Calculated properties

HSE06 (relaxed in HSE06) gives O_i in amorphous InGaZnO₄ with a low mass density of 4.75 g/cm³ (E_F − E_CBM = 0, Δμ = 0 with respect to ½O₂) (remark: a learned potential made the glass; not checked against measurements, and a related check on crystals missed) a σ(E_f) over sites, q = 0 of 0.20 eV, a σ(E_f) over sites, q = -1 of 0.32 eV and a σ(E_f) over sites, q = -2 of 0.32 eV.